Within r²SCAN+D4, ordered Al₀.₅Ga₁.₅NP (P3m1) (at a (0001) biaxial strain of +2.4%) is found to have a density of states within about 0.4 eV of the Fermi level of 0.049 states/eV per atom.
the calcium nickel zinc phosphide CaNiZnP₂ (I4̄m2) was studied in r²SCAN, where its density of states within about 0.4 eV of the Fermi level equals 0.400 states/eV per atom.
Within RPBE, neutral antisite hafnium on the titanium sublattice (Hf_Ti) in ordered Hf₀.₄Zr₀.₂Ti₀.₄N (C2/m) (simulation box of 30 atoms) is found to have a density of states within about 0.4 eV of the Fermi level of 0.371 states/eV per atom.
Within PBE, Ge₃C₂ (Cm) is found to have a density of states within about 0.4 eV of the Fermi level of 0.203 states/eV per atom.